[r2SCAN] Ti3CrPt12 (P4/mmm): enthalpy of formation = -0.79 eV/atom
[HSE06+D3] trigonal Bi₄Sb₂Se₃ (P3̄m1, no. 164): enthalpy of formation = -0.18 eV/atom